compound  symmetry  case  functional  remark  result  measured
tetragonal Sr₂PdAg intermetallic  P4/mmm  -  SCAN  -  volume 27.1 Å³/atom  -
orthorhombic tin platinum oxide SnPtO₄  Cmmm  -0.75% biaxial strain in the (100) plane  DFT (PBEsol)  -  volume 11.3 Å³/atom  -
Zr4Te5S3  Cm  -  r2SCAN+D3(BJ)  -  volume 28.4 Å³/atom  -
rhombohedral carbon diselenide (CSe₂)  R3̄c  -  rev-vdW-DF2  -  hole mass (harmonic mean over directions) 1.514 m_e  -
orthorhombic magnesium cadmium mercury selenide MgCdHg₂Se₄  Amm2  -  HSE06 hybrid DFT  -  energy relative to the I-42m order 1.063 meV/atom  -
triclinic C₁₆H₄Cl₄N₄  P1̄  +0.5% biaxial strain in the (010) plane  HSE06+D3(BJ)  doubtful  hole mass (harmonic mean over directions) 1.261 m_e  -
BaLiBi  P63/mmc  +1.8% shear strain between [0001] and [1-100]  HSE06 hybrid DFT  -  theoretical smallest direct gap 1.145 eV; hole mass (harmonic mean over directions) 0.181 m_e; energy relative to the unstrained cell 0.214 meV/atom; shear stress 0.444 GPa  -
Bi2Se2S  R3m  -  TASK  -  mean electron mass 0.22 m_e  -
21H-SiC  P3m1  +2% biaxial strain in the (0001) plane, other dimensions held  GFN1-xTB (tight binding)  -  hole mass (harmonic mean over directions) 0.868 m_e  unstrained SiC (6H, P63mc): hole mass 1 m_e (single overall value)
tetragonal MgZr₂Mo intermetallic  P4/mmm  +2.25% uniaxial strain along [001]  SOGGA11  doubtful: it relaxed to a cell whose proportions differ from the given one's by over 8%  volume 21.8 Å³/atom  -
tetragonal zinc cobalt telluride ZnCoTe₂  P4̄m2  -  vdW-DF2  -  largest spin moment on one atom 1.977 μB  -
rhombohedral AlGe₃H₁₂N  R3m  -  rVV10  -  theoretical band gap 4.00 eV  -
monoclinic Nb₄Ni₃Rh₅ intermetallic  Pm  -  DFT (PBEsol)  -  density of states within about 0.4 eV of the Fermi level 1.115 states/eV per atom  -
hexagonal tungsten(VI) oxide (WO₃)  P6₃22  on the lattice of TeO3  DFT (PBEsol)  -  median energy of the optical transitions 4.077 eV  -
orthorhombic Hg₂MgSeTe₃Zn  Amm2  -  PET-OMat-S (machine-learned potential)  -  energy of formation -0.45 eV/atom  -
monoclinic CH₂Br₂  C2/c  -  SevenNet-0+D3(BJ) (machine-learned potential)  -  volume 18.1 Å³/atom  -